DFT results

PBE predicts that a neutral In-on-Sb antisite in InGaPSb (P3m1) (36-atom cell) has an average outward displacement of the defect's nearest neighbors of -0.042 Å and a maximum host-atom displacement of 0.242 Å.